Simulation summary

Task: estimate the r²SCAN+rVV10 result for CrBeCs2Cl6 [P-1].
Answer: formation energy -1.96 eV/atom